Computed values

Compound  Symmetry  System  Theory  Remark  Result
Ra$_{2}$ErMoO$_{6}$  Fm$\bar{3}$m, #225  -  DFT (r2SCAN)  doubtful: the cell isn't fully relaxed  mean density of states in a window of roughly ±0.2 eV centred on E$_{F}$ 0.757 states/eV per atom; spin polarization near E$_{F}$ -99.72 %; maximum local spin moment 2.826 μ_B
Rh4NiPtAl6  I4/mmm  -  DFT (r2SCAN)  -  lowest zone-center optical phonon frequency (negative if imaginary) 89.26 cm-1
Mn4Co3Ni  P4/mmm  -  hybrid DFT (HSE06)  doubtful: the cell isn't fully relaxed  mean density of states in a window of roughly ±0.2 eV centred on E$_{F}$ 0.396 states/eV per atom; spin polarization near E$_{F}$ -49.57 %; maximum local spin moment 3.813 μ_B
InGaNAs  R3m, #160  biaxial ε$_{∥}$ = -3%, (0001) plane  hybrid DFT (HSE06)  -  energy difference ΔE with respect to the unstrained lattice 19.43 meV/atom; average of the two in-plane principal stresses (tension taken as positive) -5.901 GPa
Nb2Pt  I4/mcm  -0.8% biaxial strain in the (001) plane  DFT-PBEsol  -  lowest zone-center optical phonon frequency (negative if imaginary) 90.17 cm-1
La$_{3}$Ge  Pm$\bar{3}$m, #221  -  DFT (r2SCAN)  -  mean density of states in a window of roughly ±0.2 eV centred on E$_{F}$ 1.197 states/eV per atom; orientationally averaged unscreened plasma frequency 4.741 eV; direction-averaged ρλ 9.954 10⁻¹⁶ Ω m²
Y$_{2}$ScInN$_{4}$  P4/mmm, #123  biaxial ε$_{∥}$ = -0.5%, (001) plane  BEEF-vdW  -  energy difference ΔE with respect to the unstrained lattice 0.762 meV/atom; average of the two in-plane principal stresses (tension taken as positive) -1.669 GPa
TiRhP  P$\bar{6}$2m, #189  -  hybrid DFT (HSE06)  -  computed VBM–CBM gap 0.00 eV
Na$_{3}$In$_{2}$GaO$_{6}$  P$\bar{3}$1m, #162  -  hybrid DFT (HSE06)  -  computed direct band gap 3.868 eV
Pd$_{2}$Tl$_{3}$  P$\bar{3}$m1, #164  under biaxial strain of -2.4% in the (10$\bar{1}$0) plane, other dimensions fixed  optB88-vdW  -  mean density of states in a window of roughly ±0.2 eV centred on E$_{F}$ 0.285 states/eV per atom
SrCa2LaNi  P4/mmm  -2.25% biaxial strain in the (100) plane  vdW-DF-cx  -  computed VBM–CBM gap 0.00 eV
NaLi2AgI4  I-42m  -  DFT (r2SCAN)  -  direction-averaged hole mass m$_{h}$ (harmonic mean) 1.113 m_e
HfRhPdZn  I$\bar{4}$m2, #119  -  DFT-PBEsol  -  lowest zone-center optical phonon frequency (negative if imaginary) 131.8 cm-1
Al$_{5}$P$_{3}$Se$_{3}$  Pmm2, #25  -  MACE-MPA-0 (machine-learned potential)  -  compression modulus 58 GPa
Cr$_{5}$Pt  Cmmm, #65  -  PET-OMat-S (machine-learned potential)  -  enthalpy of formation 0.06 eV/atom
Sn2GeSe3  P3m1  +1.6% biaxial strain in the (11-20) plane, other dimensions held  DFT (r2SCAN)  -  energy difference ΔE with respect to the unstrained lattice 3.087 meV/atom; average of the two in-plane principal stresses (tension taken as positive) 1.118 GPa
ScTiW$_{4}$  F$\bar{4}$3m, #216  -  BEEF-vdW  -  average volume per atom 18.0 Å3/atom
Ti$_{4}$RhAu$_{3}$  I4/mmm, #139  -  DFT-PBEsol  -  enthalpy of formation -0.48 eV/atom
NaIn$_{3}$P$_{2}$Se$_{2}$  P$\bar{4}$m2, #115  -  DFT (r2SCAN)  -  electron effective mass m* 0.13 m_e
NbTi$_{5}$C$_{6}$  P$\bar{3}$m1, #164  under uniaxial strain of +1.5% in the [0001] direction  DFT (r2SCAN)  -  average volume per atom 10.4 Å3/atom
Sc3Ag2  P-3m1  -  PET-OMat-S (machine-learned potential)  -  lowest zone-center optical phonon frequency (negative if imaginary) 88.66 cm-1
K$_{2}$LiScI$_{2}$Br$_{4}$  I4/m, #87  biaxial ε$_{∥}$ = -0.75%, (110) plane  r²SCAN+rVV10  -  computed direct band gap 3.217 eV
GaAl$_{2}$P$_{2}$Sb  I$\bar{4}$m2, #119  -  MS2  doubtful  direction-averaged hole mass m$_{h}$ (harmonic mean) 0.271 m_e
ScNi$_{2}$Ge$_{2}$  I4/mmm, #139  -  DFT (r2SCAN)  -  average volume per atom 14.9 Å3/atom